magnesium yttrium fluoride (MgY2F8) (C2/m), (0 1 0) face, 10.5 Å thick film by HISS -> electron affinity 1.5 eV
potassium cadmium bismuth chloride (KCdBiCl6) (P312), (11-20) face, 13.8 Å thick film by vdW-DF3-opt1 -> ionization energy 7.3 eV
FePSe (P21/c) by r2SCAN+rVV10 (remark: doubtful: the cells may differ in a second way, such as a distortion that only some of them made, so their differences needn't come from the stated change) -> theoretical gap between filled and empty levels 0.287 eV
La2Rh3Zn intermetallic (P63/mmc) by r2SCAN+SOC -> density of states within about 0.4 eV of the Fermi level 0.568 states/eV per atom
Ti3Ta2NbRu6 (I4mm), neutral Ti-on-Ru antisite (site 2 of 3), 24-atom cell by r2SCAN-L -> density of states within about 0.4 eV of the Fermi level 0.703 states/eV per atom
Au13Cu3 intermetallic (Amm2), Vac(Au) (q = 0) (site 5 of 7), 32-atom host supercell by HSE06 -> density of states within about 0.4 eV of the Fermi level 0.217 states/eV per atom
RhTeBr (C2/m), two-dimensional structure, 1-layer by r2SCAN+D3(BJ) -> electron affinity 4.3 eV
L12 Pt3Ag (Pm-3m), (311) surface, 5.9 Å film by PBEsol -> work function 5.2 eV